Within DFT-PBEsol, BaNiCu$_2$ in R3m is found to have a density of states N(E) averaged over approximately E$_F$ ± 0.4 eV of 0.583 states/eV per atom.
Within DFT-r2SCAN, Li2RaGeTeSe3 in Cm is found to have a hole effective mass (harmonic mean over directions) of 0.791 m_e and a mixing enthalpy with respect to I$\bar{4}$2m Li$_2$RaGeSe$_4$ and I$\bar{4}$2m Li$_2$RaGeTe$_4$ of 10.54 meV per atom.
Within DFT-r2SCAN, the (110) surface of ScZrIrAg in F-43m (7.0 Å film) is found to have an E$_{surf}$ of 1.37 J m⁻².
Within DFT (LDA), Zr$_4$NbAu$_3$ in P4/mmm is found to have a density of states N(E) averaged over approximately E$_F$ ± 0.4 eV of 1.098 states/eV per atom.
Within DFT-r2SCAN, a substitutional gold impurity at the palladium site (Au$_{\mathrm{Pd}}$) in La$_2$PdAgSb$_4$ in P$\bar{4}$m2 (1 out of 4) is found to have a density of states N(E) averaged over approximately E$_F$ ± 0.4 eV of 0.469 states/eV per atom.
A (11$\bar{2}$0)-oriented slab of MnCuGa (approx. thickness 8 Å, Li instead of the outermost Cu) was studied in DFT-r2SCAN, where its work function equals 3.91 eV.
The (100) surface of Mo5Ag in P2/m (10.7 Å film) was studied in DFT-HSE06, where its work function equals 3.81 eV.
Within optB86b-vdW, Y$_2$Pt$_4$Ga$_3$Si in P$\bar{4}$m2 is found to have a density of states N(E) averaged over approximately E$_F$ ± 0.4 eV of 0.455 states/eV per atom.
TiVAl$_2$(100) surface in I4/mmm (t$_{film}$ = 11.6 Å) was studied in DFT (LDA), where its density of states N(E) averaged over approximately E$_F$ ± 0.2 eV equals 0.779 states/eV per atom.
YScIn$_2$N$_4$(010) surface in P2$_1$/m (t$_{film}$ = 5.0 Å) was studied in r2SCAN+SOC (remark: doubtful: it includes the strain energy of another functional's geometry), where its E$_{surf}$ equals 2.15 J m⁻².
Nb$_2$VFe in P4/mmm was studied in DFT-HSE06, where its calculated energy gap equals 0.00 eV.
Within DFT-r2SCAN, a neutral chlorine-site vacancy (V$_{\mathrm{Cl}}$) (site 1 of 2) in Cs$_2$IrFCl$_5$ in I4mm (36-atom host supercell) is found to have an average outward movement of the atoms coordinating the defect site of 0.145 Å and a greatest distance moved by any host atom of 0.145 Å.